With GGA-PBE, we obtain for Y substituting for La in LaCu2 (space group P6/mmm) (1 in 12) (remark: doubtful: it includes the strain energy of another functional's geometry) a substitution energy of -0.15 eV. With GGA-PBE, we obtain for the Br_Te defect in SnGeSeTe (space group R3m) (1 in 7) (remark: doubtful) a substitution energy of -0.17 eV. Calculations on the Al_Hg defect in defect chalcopyrite HgIn₂Se₄ (1 in 5) with revTPSS (remark: doubtful: it includes the strain energy of another functional's geometry) yield a substitution energy of -0.85 eV. Calculations on the As_S defect in stannite-type Cu₂ZnSnS₄ (1 in 16) with PET-OMat-S (machine-learned potential) yield a substitution energy of 1.24 eV.